[DD-RSH-CAM] α-aluminium fluoride (R-3c, no. 167), Er atom occupying an Al lattice site: distance from the Er atom to its nearest neighbour, F (charge +1) = 2.08 Å, displacement of the Er atom from the lattice site (charge +1) = 0.10 Å, distance from the Er atom to its nearest neighbour, F (charge 0) = 2.09 Å, displacement of the Er atom from the lattice site (charge 0) = 0.00 Å